Calculated properties

LAK on r²SCAN geometries run on a-InGaZnO4 cooled at a rate of 270 × 10¹² K/s, In atom (bonded to 5 O; 3.76 Å from the defect) at interstitial H (charge -1; as H on metal; nearest metals Ga at 1.6 Å, Ga at 2.2 Å, In at 2.2 Å, Ga at 2.8 Å and Zn at 3.0 Å) (remark: such values missed their lab check, which had only other elements; a learned potential made the glass; usually not the lowest form at this charge) finished: ¹¹⁵In C_Q = -162 MHz